First-principles data

formula	symmetry	case	measured	method	remark	surface energy [J/m2]
CaRh2Al2	P4/nmm	(100) surface, 8.5 Å film	-	PET-MAD-S 1.6 (machine-learned potential)	-	1.5
intermetallic YScAgCu	P4mm	(110) facet, 7.2-Å-thick slab	-	PBEsol	-	1.2
intermetallic Sr2Cu	C2/m	(010) facet, 6.4-Å-thick slab	-	HSE06	doubtful: it includes the strain energy of another functional's geometry	0.5
ordered InP0.25As0.75	Cm	(010) facet, 6.4-Å-thick slab	-	SevenNet-0 (machine-learned potential)	-	0.4
Zr2CS MAX phase	P63/mmc	(11-20) facet, 8.5-Å-thick slab	-	PET-MAD-S 1.6 (machine-learned potential)	-	2.3
intermetallic Cu8Sn	I4/mmm	(110) facet, 11.0-Å-thick slab	-	r2SCAN+D3(BJ)	-	2.3
intermetallic SrPd2Al	P63/mmc	(10-10) facet, 3.8-Å-thick slab	-	r2SCAN	-	1.3
vanadium oxide (VO2)	Cmcm	(110) facet, 4.7-Å-thick slab	-	HSE06	doubtful: it includes the strain energy of another functional's geometry	0.5
Hf2PdP2	P63/mmc	(10-10) surface, 13.5 Å film	-	r2SCAN	-	1.9
intermetallic Ni7Cu2	P-31m	(11-20) facet, 4.3-Å-thick slab	-	r2SCAN	-	2.3
Na2CdSTe	P3m1	(11-20) facet, 11.4-Å-thick slab	-	PET-OMat-S (machine-learned potential)	-	0.3
YAgSe2	P212121	(001) surface, 20.4 Å film	-	r2SCAN+rVV10+SOC	doubtful: it includes the strain energy of another functional's geometry	0.7
Co	P6/mmm	(0001) facet, 8.8-Å-thick slab	Co (phase not stated): mean surface energy 2.282 J/m² (high temperature, printed temperature unit doubtful)	HSE06	doubtful: it includes the strain energy of another functional's geometry	1.4
TaW6	I4/mmm	(101) surface, 9.4 Å film	-	PBEsol	-	4.2
titanium tin sulfide (TiSnS4)	P21/c	(001) facet, 9.1-Å-thick slab	-	HSE06	doubtful: it includes the strain energy of another functional's geometry	-0.4
barium cadmium phosphide (Ba2CdP2)	Cmc21	(100) facet, 4.4-Å-thick slab	-	PET-OMAD-S (machine-learned potential)	-	0.6